Simulation summary

| Crystal | Space group | System | Theory | Largest spin moment on one atom [μB] |
|---|---|---|---|---|
| PrTeCl | #129 | - | PBEsol+U | 1.925 |
| CuCr2Te4 | #141 | Fe substituting for Cu, 1 in 4 | LDA | 3.248 |